DFT results

Crystal, Symmetry, Case, Functional, Remark, Highest optical phonon frequency at Γ [cm⁻¹]
chalcopyrite zinc tin phosphide, -, -, DFT (PBEsol), without LO-TO splitting, 350
CdSnO2, P4mm, -, rev-vdW-DF2, without LO-TO splitting, 468
ordered AlP0.5As0.5, R3m, "biaxially strained by +3% in the (0001) plane, cell otherwise fixed", DFT (PBEsol), without LO-TO splitting, 396
Cd1 Fe4 P4 S1, I4/mmm, -, MACE-MPA-0 (machine-learned potential), without LO-TO splitting, 600